According to MACE-MPA-0 (machine-learned potential), Ti3CN2 (0 0 1) [P4/nmm, #129] (12.7 Å thick) has a surface energy of 2.2 J/m².

According to DFT (LDA), Cs2VCl4Br2 [I4/mmm, #139] has a density of states within about 0.2 eV of the Fermi level of 0.830 states/eV per atom, a spin polarisation near the Fermi level of 100 % and a largest spin moment on one atom of 0.914 μB.

According to DFT (r2SCAN), Au incorporated on the Hf sublattice (Au_Hf) in HfNi2Si2 [I4/mmm, #139] (1/5 substitution) has a density of states within about 0.4 eV of the Fermi level of 0.500 states/eV per atom.

At the DFT (r2SCAN) level, VCoSi (0 0 1) [Pnma, #62] (6.8 Å thick) shows a surface energy of 3.2 J/m².